| Compound | Space group | Theory | Calculated bandgap energy [eV] | measured |
|---|---|---|---|---|
| MgZn5Se2Te4 | P3m1 | HSE | 1.73 | - |
| lanthanum lutetium oxide (LaLuO3) | Pnma | DD-RSH-CAM | 7.70 | optical gap = 5.6 eV (perovskite) |